[PBEsol] CrCo5As (P4/mmm), neutral antisite cobalt on the chromium sublattice, 28-atom simulation cell (remark: doubtful): near-Fermi-level density of states (DOS, window half-width ≈ 0.4 eV) = 1.120 states/eV per atom, spin polarisation near the Fermi level = -29.64 %, total spin moment per cell = 11.54 μ_B, maximum local spin moment = 1.844 μ_B
[optPBE-vdW] Rh3Al (P4/mbm), neutral antisite rhodium on the aluminum sublattice, aluminum-rich, 32 atoms/cell (remark: doubtful: it includes the strain energy of another functional's geometry): formation energy = 3.26 eV
[HSE06+D3(BJ)] WVS3Se (P3m1): near-Fermi-level density of states (DOS, window half-width ≈ 0.4 eV) = 0.061 states/eV per atom, spin polarisation near the Fermi level = 28.92 %, maximum local spin moment = 1.123 μ_B
[rVV10] NbWSSe3 (Pmn21), freestanding sheet, number of layers: 3: near-Fermi-level density of states (DOS, window half-width ≈ 0.2 eV) = 0.479 states/eV per atom
[r2SCAN] LaY4Se5 (R-3m): near-Fermi-level density of states (DOS, window half-width ≈ 0.2 eV) = 0.515 states/eV per atom
[HSE06] Rh3NiZn4 (P4/mmm), iridium substitutional on rhodium (8-fold site), substituted fraction x = 1/12 (remark: doubtful): near-Fermi-level density of states (DOS, window half-width ≈ 0.4 eV) = 0.318 states/eV per atom
[r²SCAN+rVV10] Y21Se12Cl2 (P-3), far pair: near-Fermi-level density of states (DOS, window half-width ≈ 0.4 eV) = 0.660 states/eV per atom, pair interaction energy E_int (negative values indicate attraction) = 0.013 eV
[r2SCAN] (100) Ga2BiSbO8 surface (Cmmm), 9.7-Å-thick slab: γ_surf = 1.89 J m-2
[MACE-MPA-0 (machine-learned potential)] TaNb5Ru6 (Immm): bulk modulus B0 = 236 GPa
[BEEF-vdW] In2Ga3P4Sb (P1), neutral phosphorus vacancy (site 2 of 4), 30-atom simulation cell: computed highest occupied to lowest unoccupied eigenvalue gap = 0.000 eV
[r2SCAN] La2Co3RuGe4 (C222), rhodium substitutional on cobalt (site 2 of 3), substituted fraction x = 1/9: lattice parameter a = 5.898 Å, b-axis length = 5.907 Å, unit cell dimension c = 10.19 Å, doped-site bond distance d_avg, averaged over the 4 nearest neighbours = 2.444 Å, volume change per atom = 0.789 %
[HSE06] (001) SnGe3 surface (Cmcm), 6.3 Å thick hydrogen-passivated film: computed direct band gap = 1.994 eV
[r2SCAN] BaAuAgGe2 (I-4m2): computed bandgap = 0.00 eV
[r²SCAN+D3(BJ)] 4Hb-TaS2, gold substitutional on tantalum (site 1 of 2), substituted fraction x = 1/12: substitutional energy = 4.89 eV
[PBEsol] MgCdS2 (P-4m2): computed width of the largest electronic gap close to EF = 2.029 eV, computed highest occupied to lowest unoccupied eigenvalue gap = 2.029 eV
[HSE06] (11-20) MgSc4C2S surface (P-6m2), 6.7-Å-thick slab: near-Fermi-level density of states (DOS, window half-width ≈ 0.2 eV) = 0.331 states/eV per atom
[r²SCAN-L] Ca5Ir3O12 (P-62m), C substituting for O (4-fold site), 1 in 24: near-Fermi-level density of states (DOS, window half-width ≈ 0.4 eV) = 0.474 states/eV per atom
[MACE-MPA-0 (machine-learned potential)] Fe4Pt4Ni5 (P-1), neutral antisite nickel on the iron sublattice, 26-atom cell, μi = μi(pure element): formation energy = 0.21 eV
[HSE06] IrB2 (Pmmn) (remark: doubtful: it includes the strain energy of another functional's geometry): enthalpy of formation = -0.15 eV/atom
[rVV10] TiMo2TaS8 (P-6m2), selenium substitutional on sulfur (site 1 of 4), 12.5% Se doping: near-Fermi-level density of states (DOS, window half-width ≈ 0.4 eV) = 0.346 states/eV per atom
[LDA] CsBrF6 (R-3): computed bandgap = 3.73 eV
[PET-OMAD-S (machine-learned potential)] Zr5Sb3Se (P63/mcm), sulfur substitutional on selenium, substituted fraction x = 1/4: substitutional energy = -0.96 eV
[HISS] WNiSi (Pnma): near-Fermi-level density of states (DOS, window half-width ≈ 0.4 eV) = 0.266 states/eV per atom
[MS1] Sn5Ge4Si (Cm), neutral Si-on-Sn antisite (site 4 of 5), 30-atom cell, from the pure elements (remark: doubtful: it includes the strain energy of another functional's geometry): formation energy = 0.35 eV